[r2SCAN meta-GGA] ordered Rb2Al2.5In0.5 (No. 44), +2% isotropic strain within the (001) plane: energy relative to the unstrained cell = 4.425 meV/atom, mean in-plane stress, positive in tension = 1.026 GPa
[PET-MAD-S 1.6 (machine-learned potential)] Zr6MoWN12 (No. 8), +0.5% axial strain in the [010] direction: energy relative to the unstrained cell = 0.340 meV/atom, uniaxial stress, positive in tension = 1.711 GPa
[r2SCAN meta-GGA] Ga6N2P3As (No. 156), strained +1.5% in shear between [1-100] and [0001]: energy relative to the unstrained cell = 0.643 meV/atom, shear stress = 0.772 GPa
[DFT-LDA] In3AlN3As (Pm), +1.2% biaxial strain in the (100) plane: energy relative to the unstrained cell = 3.396 meV/atom, mean in-plane stress, positive in tension = 2.686 GPa
[SevenNet-0 (machine-learned potential)] Y2FeAu (P4/mmm), +1.5% biaxial strain in the (001) plane: energy relative to the unstrained cell = 1.652 meV/atom, mean in-plane stress, positive in tension = 0.805 GPa
[PET-OMat-S (machine-learned potential)] V6RuCo (No. 200), -1% axial strain in the [001] direction: energy relative to the unstrained cell = 1.332 meV/atom, uniaxial stress, positive in tension = -3.271 GPa
[PET-OMat-S (machine-learned potential)] Sc3Cd2In (No. 123), +1.2% isotropic strain within the (100) plane: energy relative to the unstrained cell = 1.100 meV/atom, mean in-plane stress, positive in tension = 0.665 GPa
[MACE-MPA-0 (machine-learned potential)] MgMoN2 (No. 194), strained +4.5% in shear between [11-20] and [0001]: energy relative to the unstrained cell = 6.000 meV/atom, shear stress = 4.234 GPa
[PET-OMat-S (machine-learned potential)] Pd2B (No. 58), -2.4% uniaxial deformation along [010], cell otherwise fixed: energy relative to the unstrained cell = 5.344 meV/atom, uniaxial stress, positive in tension = -5.597 GPa
[SevenNet-0+D3(BJ) (machine-learned potential)] C6H18N8O6S2 (No. 2), -2.4% isotropic strain within the (001) plane: energy relative to the unstrained cell = 0.796 meV/atom, mean in-plane stress, positive in tension = -0.606 GPa
[DFT (PBEsol)] sanmartinite (ZnWO4), +2% axial strain in the [001] direction: energy relative to the unstrained cell = 2.588 meV/atom, uniaxial stress, positive in tension = 3.981 GPa
[PET-MAD-S 1.6 (machine-learned potential)] Mg4La2AuAg (No. 38), +2.4% isotropic strain within the (010) plane: energy relative to the unstrained cell = 4.614 meV/atom, mean in-plane stress, positive in tension = 1.092 GPa
[MACE-MPA-0 (machine-learned potential)] Ba2CdAs2 (No. 72), strained +1.5% in shear between [001] and [010]: energy relative to the unstrained cell = 0.283 meV/atom, shear stress = 0.182 GPa
[PET-MAD-S 1.6+D3(BJ) (machine-learned potential)] Hf2Pt2S3Se5 (No. 156), +2% axial strain in the [1-100] direction: energy relative to the unstrained cell = 3.257 meV/atom, uniaxial stress, positive in tension = 2.351 GPa
[DFT (PBEsol)] Cu4AgAl5 (No. 123), +2.4% uniaxial deformation along [110], cell otherwise fixed (remark: doubtful: the k-mesh, or the interpolation on it, may be too coarse): energy relative to the unstrained cell = 5.214 meV/atom, uniaxial stress, positive in tension = 4.806 GPa
[rev-vdW-DF2] WMoSSe2Te (No. 156), +1% isotropic strain within the (0001) plane: energy relative to the unstrained cell = 2.637 meV/atom, mean in-plane stress, positive in tension = 2.089 GPa
[r2SCAN meta-GGA] Mg2GeSiO6 (No. 9), -2.4% axial strain in the [001] direction: energy relative to the unstrained cell = 4.457 meV/atom, uniaxial stress, positive in tension = -5.372 GPa
[r2SCAN+D3(BJ)] HfS3 (No. 63), +2% isotropic strain within the (010) plane: energy relative to the unstrained cell = 7.598 meV/atom, mean in-plane stress, positive in tension = 2.958 GPa
[PET-MAD-S 1.6 (machine-learned potential)] SrCaIrRh3 (No. 160), +1% isotropic strain within the (11-20) plane: energy relative to the unstrained cell = 2.337 meV/atom, mean in-plane stress, positive in tension = 2.003 GPa
[MACE-MPA-0 (machine-learned potential)] YSc2S3 (P-3m1), -3% uniaxial strain along [11-20], other dimensions held: energy relative to the unstrained cell = 9.252 meV/atom, uniaxial stress, positive in tension = -5.557 GPa
[PET-OMat-S (machine-learned potential)] Ti3IrNi3Si5 (No. 160), -1% isotropic strain within the (0001) plane: energy relative to the unstrained cell = 1.800 meV/atom, mean in-plane stress, positive in tension = -2.003 GPa
[DFT-LDA] MgRuCo2C (P4/mmm), +3% biaxial strain in the (001) plane: energy relative to the unstrained cell = 27.36 meV/atom, mean in-plane stress, positive in tension = 11.10 GPa
[DFT (PBEsol)] tetragonal LaVO4 (No. 141), +2% axial strain in the [100] direction: energy relative to the unstrained cell = 2.961 meV/atom, uniaxial stress, positive in tension = 3.176 GPa
[CHGNet 0.3.0 (machine-learned potential)] UCuSn (P63/mmc), +3% biaxial strain in the (0001) plane, other dimensions held: energy relative to the unstrained cell = 25.66 meV/atom, mean in-plane stress, positive in tension = 5.961 GPa
[PET-OMat-S (machine-learned potential)] Si3GeSn2 (No. 156), -1% isotropic strain within the (0001) plane: energy relative to the unstrained cell = 1.728 meV/atom, mean in-plane stress, positive in tension = -1.101 GPa
[r2SCAN meta-GGA] B19 VPt, +3.6% axial strain in the [100] direction (remark: doubtful): energy relative to the unstrained cell = 19.23 meV/atom
[EAM (force field)] TiWCo9Cu (R3m), +1.5% uniaxial strain along [1-100]: energy relative to the unstrained cell = 0.435 meV/atom, uniaxial stress, positive in tension = 0.996 GPa
[r2SCAN meta-GGA] Ga2AlAs3 (No. 36), -1% axial strain in the [100] direction: energy relative to the unstrained cell = 0.937 meV/atom, uniaxial stress, positive in tension = -1.254 GPa
[EAM (force field)] PdPt4 (No. 12), +1% uniaxial deformation along [010], cell otherwise fixed: energy relative to the unstrained cell = 1.748 meV/atom, uniaxial stress, positive in tension = 3.614 GPa
[rev-vdW-DF2] TaMoReSe6 (No. 8), strained +2.25% in shear between [001] and [010]: energy relative to the unstrained cell = 1.318 meV/atom, shear stress = 0.902 GPa
[HSE06+D3] LaFCl2 (No. 194), -1.6% isotropic strain within the (0001) plane: energy relative to the unstrained cell = 6.732 meV/atom, mean in-plane stress, positive in tension = -2.680 GPa
[PET-OMat-S (machine-learned potential)] MgCdHg4S6 (No. 8), +1.6% axial strain in the [100] direction: energy relative to the unstrained cell = 0.969 meV/atom, uniaxial stress, positive in tension = 0.749 GPa